DFT results

With r2SCAN, we obtain for a (001)-oriented YFe4Ge2 surface (#136) (outermost layer YFe4Ge2, subsurface YFe4Ge2) a tensile surface stress averaged over directions of 0.4 N/m. With r2SCAN, we obtain for the (110) surface of La2CoGa6 (Fm-3m) (ending in 2 Ga over La2CoGa2) a tensile surface stress averaged over directions of 0.4 N/m.